Q: What does RPA+ on r²SCAN's orbitals give for In_i diffusion in AlN (wurtzite, charge state +1) (remark: r2SCAN's barrier changed by +0.47 eV from the smaller supercell to the larger, so it may not be converged in the cell's size; this method missed its lab check)?
A: The E_mig (within the (0 0 1) plane) is 0.50 eV.

Task: estimate the r2SCAN meta-GGA result for a PbAgDy(0001) slab [P63mc] (Dy termination above Pb).
Answer: vacuum work function 3.10 eV

Task: estimate the r2SCAN meta-GGA result for a self-trapped hole in Ba4Sb6O19 [I23].
Answer: EST 0.92 eV, height of the level above the top of the valence band 1.86 eV and distortion energy E_dist 0.94 eV

Q: What does HSE06 hybrid DFT give for a disordered solid solution of Bi1.75As0.25S3 [Pnma]?
A: The energy of the lowest conduction band near the k-point (0, 0.26, 0) above the valence-band top is 2.20 eV and the Eg to the CB edge at the BZ-boundary k-point (0.5, 0, 0.5) is 2.25 eV.

Q: What does HSE06 hybrid DFT give for a H_i center in NbCuO3 [P21/c]?
A: The (1+/0) charge transition level above the VBM is 1.82 eV and the (1+/0) charge transition level below the CBM is 0.00 eV.

Task: estimate the r²SCAN+rVV10 with HSE06 band edges result for Sm on W's site in W2MoSe2S4 [P-6m2] (in the growth that favours it most) (remark: further charges may be stable).
Answer: energy of formation for net charge +1 with the electron chemical potential at the VBM 5.12 eV, energy of formation for net charge 0 with the electron chemical potential at the VBM 4.72 eV and energy of formation for net charge -1 with the electron chemical potential at the VBM 5.00 eV

Q: What does r²SCAN+rVV10 give for a Bi2Te3-type In2Te3(10-14) slab (In termination above Te)?
A: The vacuum work function is 5.12 eV.

Task: estimate the DD-RSH-CAM result for a V_F center in ZnSrPF [P4/nmm].
Answer: (1+/0) charge transition level above the VBM 2.23 eV and (1+/0) charge transition level below the CBM 0.02 eV